Simulation summary

According to r2SCAN ΔSCF on r2SCAN+rVV10 geometries, an O atom (in C2H6AlO3; bonded to H and O; donating an H bond to O) of the adsorbed product of the step O-AlMe2* + O3 → O-AlMe(CH2-OOOH)* (earlier: AlMe3 monomer binds at O-H and loses Me as CH4) on hydroxylated α-cristobalite SiO₂(101) (single silanols, 4.9 OH/nm²) (areal coverage of 0.61 per square nanometer) (remark: not checked against measurements; the product may have lower forms) has an O 1s XPS shift, initial-state part (ref. O bonded to O in O₃ gas) of -1.31 eV.
According to r2SCAN ΔSCF on r2SCAN+rVV10 geometries, an O atom (bonded to C, and to Al of the surface) of intact adsorbed HCOOH on clean α-Al₂O₃(0001) (areal coverage of 0.73 per square nanometer) (remark: not checked against measurements; at best metastable, as a reacted form is lower) has an O 1s binding-energy shift excluding final-state relaxation, relative to O bound to C in gaseous HCOOH of 2.17 eV.
According to r2SCAN ΔSCF on r2SCAN+rVV10 geometries, an O atom (in C9H24HfN3O3; bonded to 2 O, and to Hf of the surface) of the adsorbed product of the step O-Hf(NEtMe)3* + O3 → O-Hf(NEtMe)2(NMeCHMe-OOOH)* (earlier: Hf(NEtMe)4 binds at O-H and loses NEtMe as HNEtMe) on OH-terminated m-HfO₂(1̄11) (terminal OH: 2.3 nm⁻², bridging OH: 2.3 nm⁻²) (areal coverage of 0.76 per square nanometer) (remark: not checked against measurements; the product may have lower forms) has an initial-state part of the O 1s shift (relative to O bonded to 2 O in gaseous O3) of -3.55 eV.
According to r2SCAN ΔSCF on r2SCAN+rVV10 geometries, an O atom (in Cl2OW; bonded to W, and to Si of the surface) of reacted WOCl4 (split into Cl2OW (on Si) and 2 × Cl (on Si)) on p(2×2) asymmetric-dimer reconstruction of clean Si(100) (areal coverage of 0.85 per square nanometer) (remark: not checked against measurements; other products may be lower) has an O 1s binding-energy shift excluding final-state relaxation, relative to O bound to W in gaseous WOCl₄ of -0.48 eV.
At the r2SCAN ΔSCF on r2SCAN+rVV10 geometries level, a surface O atom (bonded to 5 Mg, and to O of the adsorbate; 0.1 Å below the adsorbate-free surface's top heavy atom) beside adsorbed atomic O on clean (100)-oriented MgO surface (areal coverage of 0.71 per square nanometer) shows a ΔBE_initial(O 1s) vs. substrate peak of 2.20 eV.
At the PBEsol ΔSCF on HSE06 geometries level, an O atom (bonded to 2 Si at 1.62 to 1.66 Å with an angle of 145°; 3.4 Å from the defect's centre; 0.5 Å into the amorphous SiO2 from the interface) at a Si dangling bond (backed by three Si, a centre of the Pb family) (charge 0; spin moment 1 μB; 1.0 Å into the Si from the interface) in a stack of nitrogen-containing SiO₂ on the (110) surface of silicon (remark: atoms' shifts narrowly missed their lab check; one small model of the interface) shows an O 1s chemical shift due to initial-state effects, relative to the same atom in the defect-free system of 0.01 eV and a screening part of the defect-induced O 1s core-level shift (same atom, with vs. without the defect) of -0.02 eV.
According to r2SCAN ΔSCF on r2SCAN+rVV10 geometries, an O atom (in ClMoO2; bonded to Mo, and to Ga of the surface) of the adsorbed product of the step MoO2Cl2 → MoO2Cl* + Cl* on bare GaN(10-10) (coverage 1.01 per nm²) (remark: not checked against measurements; the product may have lower forms) has an O 1s binding-energy shift excluding final-state relaxation, relative to O bound to Mo in gaseous MoO₂Cl₂ of -0.75 eV.